Simulation summary

amorphous Ga-Zn oxide (Ga:Zn = 2:1), O vacancy (charge +1; the missing O was bonded to 2 Ga and 2 Zn; nearest metals Ga at 2.2 Å, Ga at 2.3 Å, Zn at 2.4 Å, Zn at 2.6 Å and Ga at 3.5 Å) / HSE06 (remark: not checked against measurements; a learned potential made the glass) / E(q) − [E(q+1) + E(q−1)]/2 (positive means charge state q is never stable) 0.53 eV
low-density amorphous structure of InGaZnO4 at 4.75 grams per cubic centimetre, O vacancy (charge +1; the missing O was bonded to 3 In; nearest metals In at 2.0 Å, In at 2.3 Å, In at 2.4 Å, Ga at 3.3 Å and Ga at 3.7 Å) / HSE06 (remark: not checked against measurements; a learned potential made the glass) / E(q) − [E(q+1) + E(q−1)]/2 (positive means charge state q is never stable) 0.89 eV